thermal ALD cycle RhH(PF₃)₄ / purge / H₂O₂ / purge for Rh on Rh(111), doses: 10 Pa for 2 s then 100 Pa for 10 s, with 5 s purges by a mean-field microkinetic model on r2SCAN+rVV10//rev-vdW-DF2 (worse than guessing on published processes) (remark: this model missed its lab check; the slab's lower magnetic state isn't used; unlimited, CVD-like growth from an endless supply of gas, with solid Rh2P favoured; the precursor alone deposits more if its residues can form a compound) -> net number of Rh atoms deposited per unit area per cycle at 200 °C 0.47 atoms/nm², net number of Rh atoms deposited per unit area per cycle at 300 °C 0.28 atoms/nm²